DFT results

formula, symmetry, case, method, hole mass (harmonic mean over directions) [m_e]
Ta₃VN₄O₄, Cm, at the lattice parameters of Ta₃NbN₄O₄, r2SCAN, 1.183